| Formula | Symmetry | Method | Result |
|---|---|---|---|
| CsIrTaO6 | Imma | r²SCAN | magnitude of the Ir spin magnetic moment with spin-orbit coupling 0.92 Bohr magnetons |
| Pd-Pt-Ga compound Pd4Pt3Ga | C2/m | r²SCAN | ⟨q_Bader⟩(Pd) 0.00 e; ⟨q_Bader⟩(Pt) -0.27 e; ⟨q_Bader⟩(Ga) 0.81 e |